Calculated properties

Formula	Case	Theory	Remark	Quadrupole coupling C_Q of ¹¹⁵In [MHz]
InGaZnO₄ with an amorphous structure	In atom (bonded to 5 O; 3.79 Å from the defect) at an O vacancy holding two H (charge 0; as two H on metals; the missing O was bonded to 1 In and 2 Ga; nearest metals Ga at 2.0 Å, Ga at 2.0 Å, In at 2.4 Å, Zn at 2.9 Å and Zn at 3.0 Å)	LAK on r²SCAN geometries	such values missed their lab check, which had only other elements; a learned potential made the glass	-179